Calculated properties

Calculations on a Ga atom (bonded to 4 O at 1.80 to 1.94 Å; bonded to the added O; 5.4 Å into the amorphous InGaZnO4 from the interface) at interstitial O (charge 0; 5.3 Å into the amorphous InGaZnO4 from the interface) in a stack of Al2O3 on InGaZnO4 (both amorphous) with r²SCAN ΔSCF on HSE06 geometries (remark: atoms' shifts narrowly missed their lab check; one small model of the interface; includes a wider rearrangement of the stack) yield a core-level Ga 2p binding-energy shift (relative to the mean line inside the amorphous InGaZnO4 without the defect) of 0.04 eV.